Calculated properties

dimerized Si0.5Ge0.5(100)-(2×1) with all dimer atoms singly capped by hydrogen, etch step (*Ge)2(*GeH)SiH + H2O(g) → (*Ge)(*GeH)SiH(OH) + *GeH (H2O breaking the Si-Ge back bond), at the Si that starts bonded to H at 1.49, Ge at 2.38, Ge at 2.39 and Ge at 2.45 Å, whose 2.39 Å bond breaks, 1.22 nm² cell
functional: r²SCAN+rVV10
remark: one random arrangement of the alloy
zero-point contribution to the activation barrier measured from the adsorbed reactant: -0.03 eV
ΔZPE (separated reactants → TS): 0.01 eV
ZPE(adsorbed reactant state) − ZPE(separated reactants): 0.04 eV
change in zero-point energy from the separated reactants to the product: 0.00 eV

Si(111):H with one H per top Si, etch step (*Si)GeHF2 → *SiH + GeF2(g) (GeF2 leaving), 1.15 nm² cell
functional: r²SCAN+rVV10
zero-point energy correction to the barrier height: -0.06 eV
zero-point correction to the reaction energy to the separated products: -0.05 eV

α-AlF3(01-12) at the hexacoordinated surface site, ligand transfer F* + GeCl4 → Cl* + GeFCl3, which hands Cl to a top Al atom (originally bonded to 6 F), 1.92 nm² cell
functional: r²SCAN+rVV10
remark: the saddle may be that of another motion
zero-point energy contribution to the activation energy from the adsorbed state: -0.03 eV
ΔZPE of the transition state relative to the separated reactants: 0.00 eV

otherwise H-passivated Ge(001)-2×1 surface, reaction Si2H6(g) → Si2H5* + H* (dissociative adsorption; Si2H5 goes to the Ge atom and H to the Sn atom) at the two atoms of one dimer (bare Ge and bare Sn), 2.56 nm² cell
functional: r²SCAN+rVV10
ZPE contribution to the surface reaction barrier Ea, referenced to the adsorbed reactant: -0.07 eV
ZPE(TS) − ZPE(separated reactants): -0.05 eV
change in the pre-reaction adsorption energy on including ZPE: 0.02 eV
zero-point vibrational energy (ZPVE) correction to the reaction energy of the product relative to the separated reactants: 0.01 eV

otherwise pristine GaP(001)-2×4 in the mixed-dimer model, reaction H2(g) + CH3* → H* + CH4(g) (exchange with a surface group; the molecule's H atom bonds to the surface group's C atom, and the rest of the molecule stays on the surface) at a surface Ga atom, a neighbouring P bears H, 2.36 nm² cell
functional: r²SCAN+rVV10
ZPE contribution to the surface reaction barrier Ea, referenced to the adsorbed reactant: 0.03 eV
ZPE(TS) − ZPE(separated reactants): 0.08 eV
change in the pre-reaction adsorption energy on including ZPE: 0.05 eV
ZPE(separated products) − ZPE(separated reactants): 0.15 eV

4H-SiC(0001), with one H on each top Si atom, reaction Si-H* + MoO2Cl2 → Si-MoO2Cl* + HCl (ligand exchange on a hydrogen-ended surface), 0.98 nm² cell
functional: r²SCAN+rVV10
remark: on the hexagonally stacked one of this polytype's two terraces; the saddle covers only part of the step
ZPE contribution to the surface reaction barrier Ea, referenced to the adsorbed reactant: -0.02 eV
ZPE(TS) − ZPE(separated reactants): -0.02 eV

β-Si3N4(0001), surface coverage 6.0 NH2 nm⁻² and 6.0 NH nm⁻², reaction N-SiH(NMe2)2* + H → N-SiH(NMe2)* + HNMe2 (ligand's removal by a hydrogen atom; following N-H* + SiH(NMe2)3 → N-SiH(NMe2)2* + HNMe2; the grafted Si is bonded to one NH of the surface), 1.50 nm² cell
functional: r²SCAN+rVV10
remark: the saddle covers only part of the step
ZPE contribution to the surface reaction barrier Ea, referenced to the adsorbed reactant: 0.03 eV
ZPE(TS) − ZPE(separated reactants): 0.12 eV

uncovered monoclinic HfO2 (001), etch step *HfF2 + HF(g) → *HfF2-F + H (on 1 O) (HF splitting its H-F bond; once the site has reacted with 2 HF), 1.06 nm² cell
functional: r²SCAN+rVV10
remark: the saddle covers only a later part of the step; the saddle may be that of another motion; the surface is metastable, as it has a lower form
zero-point energy contribution to the activation energy from the adsorbed state: 0.03 eV
ΔZPE of the transition state relative to the separated reactants: 0.09 eV

amorphous SiO2 terminated with free OH groups at 1.4 per nm², etch step (*O)3Si(OH) + HCl(g) → (*O)3SiCl + H2O(g) (HCl replacing OH), at the Si that starts bonded to O at 1.62, O at 1.64, O at 1.64 and O at 1.66 Å, whose 1.62 Å bond breaks, 1.45 nm² cell
functional: r²SCAN+rVV10
remark: one patch of a glass that a learned potential made; one site of one small amorphous model; other bonds change too; the surface is metastable, as it has a lower form
zero-point contribution to the activation barrier measured from the adsorbed reactant: 0.03 eV
ΔZPE (separated reactants → TS): 0.09 eV
ΔE_ZPE (separated reactants → separated products): 0.05 eV

clean (110) face of GaAs, reaction PH3(g) → PH2* + H* (dissociative adsorption; PH2 goes to the Ga atom and H to the As atom) at two bonded surface atoms (bare Ga and bare As), 1.35 nm² cell
functional: r²SCAN+rVV10
ZPE contribution to the surface reaction barrier Ea, referenced to the adsorbed reactant: -0.11 eV
ZPE(TS) − ZPE(separated reactants): -0.04 eV
change in the pre-reaction adsorption energy on including ZPE: 0.08 eV
zero-point vibrational energy (ZPVE) correction to the reaction energy of the product relative to the separated reactants: 0.03 eV

bare Ge(100)-p(2×2), buckled-dimer reconstruction, reaction Hf(NEtMe)4 → Hf(NEtMe)3* + NEtMe* (dissociative adsorption), 1.28 nm² cell
functional: r²SCAN+rVV10
remark: crowded by its periodic images
ZPE contribution to the surface reaction barrier Ea, referenced to the adsorbed reactant: 0.00 eV
ZPE(TS) − ZPE(separated reactants): 0.03 eV

bare CoSi2(111), ending in a Si-Co-Si trilayer, etch step SF6(g) → 3 F (each on 1 Si) + SF3 (near the surface, with no covalent bond to it), where the SF3 is held as a cation (SF6 breaking its S-F bond), 1.10 nm² cell
functional: r²SCAN+rVV10
zero-point energy contribution to the activation energy from the adsorbed state: -0.09 eV
ΔZPE of the transition state relative to the separated reactants: -0.08 eV
ZPE contribution to the adsorption energy of the unreacted adsorbed state: 0 eV
zero-point vibrational energy correction to the reaction energy, separated reactants to product: -0.09 eV

Mo(110) with 3.6×10¹⁴ F/cm² on its terrace, etch step *MoO2 + *F → MoO2F(g) (the Mo is an adatom, and takes F from the terrace), 1.12 nm² cell
functional: r²SCAN+rVV10
zero-point energy correction to the barrier height: -0.02 eV

hydroxylated β-Ga2O3(010) with 5.8 terminal and 5.8 bridging OH/nm², reaction OH* + EtSH → SEt* + H2O (surface group's replacement), 1.37 nm² cell
functional: r²SCAN+rVV10
ZPE contribution to the surface reaction barrier Ea, referenced to the adsorbed reactant: -0.09 eV
ZPE(TS) − ZPE(separated reactants): -0.03 eV
change in the pre-reaction adsorption energy on including ZPE: 0.06 eV
ZPE(separated products) − ZPE(separated reactants): 0.01 eV

monoclinic ZrO2(-111) ALD starting surface with 4.5 bridging hydroxyls (OH) per nm², reaction O-Hf(NEtMe)3* + H2O → O-Hf(NEtMe)2(OH)* + HNEtMe (co-reactant's ligand exchange; following O-H* + Hf(NEtMe)4 → O-Hf(NEtMe)3* + HNEtMe; the grafted Hf is bonded to two O of the surface), 1.33 nm² cell
functional: r²SCAN+rVV10
ZPE contribution to the surface reaction barrier Ea, referenced to the adsorbed reactant: -0.10 eV
ZPE(TS) − ZPE(separated reactants): 0.02 eV
change in the pre-reaction adsorption energy on including ZPE: 0.12 eV
ZPE(separated products) − ZPE(separated reactants): 0.06 eV

bare Ir(111), reaction F* + SiF3* → SiF4 (ligand's removal by a reducing agent's fragment; following SiF4 → SiF3* + F*; the grafted Si is bonded to one Ir of the surface), 1.02 nm² cell
functional: r²SCAN+rVV10
ΔZPE‡: 0.00 eV
zero-point energy correction to the reaction energy to the separated products: 0.02 eV

AlN(000-1) with adsorbed H, reaction Mg(C5H5)2(g) + H* → MgC5H5* + C5H6(g) (exchange with a surface group; the molecule's C atom bonds to the surface group's H atom, and the rest of the molecule stays on the surface) at a surface N atom, H on three top atoms in four, 1.00 nm² cell
functional: r²SCAN+rVV10
remark: crowded by its periodic images
zero-point correction to the activation barrier (from an intermediate): -0.08 eV
ZPE(TS) − ZPE(separated reactants): -0.10 eV